Simulation summary

compound & symmetry & case & theory & remark & core-hole screening contribution to the P 2p binding-energy shift with respect to substitutional P_Al with charge +2 [eV] \\
\hline
wurtzite AlN & P6_3mc, No. 186 & phosphorus at the nitrogen position (P_N), charge +4, atom: P with 2 N at 1.76 to 1.88 Å and 4 Al at 2.16 to 2.57 Å, part of the defect & r2SCAN ΔSCF & such values missed their lab check, which had only other elements; metastable, as the same atoms form a lower defect & -0.46 \\